First-principles data

NaSrFe2Cl8 in C2/m, monoclinic
functional: HSE
calculated band gap: 0.4 eV

Li4SnIrO6 in C2
functional: r²SCAN
sizes of spin moments (with spin-orbit coupling, Ir): 0.16 μB

HgCrF6 in P-1, triclinic
functional: HSE
sizes of the largest moments within atomic spheres (Cr): 1.64 μB

C12H11Cl2HgNO3 in P-1, triclinic
functional: r2SCAN+rVV10
field gradient's asymmetry (N): 0.11
field gradient Vzz (Hg): -38.9 ×10²¹ V/m²
field gradient's asymmetry (Hg): 0.73

Sm4GaSbS9 in Aea2, orthorhombic
functional: r2SCAN0
energy of formation: -1.9 eV per atom

Mn(SO4)2 in P-1, triclinic
functional: r2SCAN+U+rVV10
elastic constant (C45): -2.8 GPa
elastic constant (C46): 13.8 GPa
elastic constant (C56): -12.6 GPa

ScTaO4 in Pnc2, Ti on Ta's site, in the growth that favours it most
functional: r2SCAN with HSE06 band edges
formation energy with Fermi level in mid gap: 0.17 eV

Sr8Au2N in C2/m, monoclinic, 197Au Mössbauer spectrum
functional: r2SCAN+rVV10
quadrupole splitting (Au): 1.67 mm/s
field gradient Vzz (Au): 15.5 ×10²¹ V/m²
field gradient's asymmetry (Au): 0.26

Mn2FeO4 in C2/c, monoclinic
functional: r2SCAN+U
shear modulus: 56.6 GPa
Young's modulus: 152 GPa
Poisson ratio: 0.34
density: 4.87 g/cm³
hydrostatic bulk modulus: 163 GPa
universal anisotropy index: 0.77

filled skutterudite CeFe4P12 in Im-3, cubic, at 300 K
functional: r²SCAN
frequency below which heat is carried in 100 nm grains (50%): 177 cm-1
frequency below which heat is carried in 100 nm grains (90%): 296 cm-1

ScPtZn2 in Pmmn
functional: r²SCAN
field gradient Vzz (Pt): 7.60 ×10²¹ V/m²
field gradient's asymmetry (Pt): 0.14

β-K2SO4-type Ba2SiO4, Pm(Ba), site 4c at 0.01 0.25 0.19, in the growth that favours it most
functional: r2SCAN with HSE06 band edges
remark: further charges may be stable
formation energy with Fermi level at valence band top (charge +1): -3.97 eV

Ce2VCdAs2O2 in P-4m2
functional: r²SCAN
field gradient's asymmetry (V): 0.21
field gradient's asymmetry (Cd): 0.01

Ba2BiF8 in Imm2, orthorhombic
functional: HSE
calculated least direct gap: 1.57 eV

Fe4Ni15Rh in P4/mmm, tetragonal
functional: r2SCAN + SOC
magnetic anisotropy constant: -1.17 MJ/m³
magnetic anisotropy energy: -0.084 meV per magnetic atom

Fe4Ir2AlSi in P-4m2, tetragonal
functional: r²SCAN
field gradient Vzz (Ir): -2.30 ×10²¹ V/m²
field gradient's asymmetry (Ir): 0.70
quadrupole coupling size (Ir): 45.4 MHz
highest NQR line (Ir): 24.5 MHz

Mg3PdAu in Cmcm, 197Au Mössbauer spectrum
functional: r²SCAN
quadrupole splitting (Au): -0.50 mm/s
field gradient Vzz (Au): -4.70 ×10²¹ V/m²
field gradient's asymmetry (Au): 0.06

CaSeO4 in I41/a, interstitial O, in equilibrium with the phases into which the crystal would decompose
functional: r2SCAN with HSE06 band edges
formation energy with Fermi level at valence band top (charge +2): -0.12 eV

C4H12AuN in P4/nmm, tetragonal, 197Au Mössbauer spectrum
functional: r2SCAN+rVV10
quadrupole splitting (Au): -0.02 mm/s
field gradient Vzz (Au): -0.23 ×10²¹ V/m²
field gradient's asymmetry (Au): 0.00

Sr8Pd2Au in C2/m
functional: r²SCAN
quadrupole coupling size (Au): 113 MHz
highest NQR line (Au): 60.4 MHz

Ag2HgGeTe2S2 in C2
functional: r2SCAN+rVV10
field gradient Vzz (Hg): 20.4 ×10²¹ V/m²
field gradient's asymmetry (Hg): 0.76
quadrupole coupling size (Hg): 191 MHz
highest NQR line (Hg): 104 MHz

cubic Bi4Si3O12(100) contacted by orthorhombic NiGe(001)
functional: r2SCAN+rVV10 with HSE06 band edges
remark: this method failed a lab check: a barrier's change between two metals on one substrate
electron barrier: 1.85 eV

Y3Au2Zn2Si4 in Immm, orthorhombic
functional: r²SCAN
field gradient Vzz (Au): 15.8 ×10²¹ V/m²
field gradient's asymmetry (Au): 0.30
quadrupole coupling size (Au): 208 MHz
highest NQR line (Au): 106 MHz

SrWON2 in P1, triclinic, Nb(W), site 1a at 0.64 0.62 0.11, in equilibrium with the phases into which the crystal would decompose
functional: r2SCAN with HSE06 band edges
formation energy with Fermi level at valence band top (charge 0): 1.69 eV
formation energy with Fermi level at valence band top (charge -1): 1.69 eV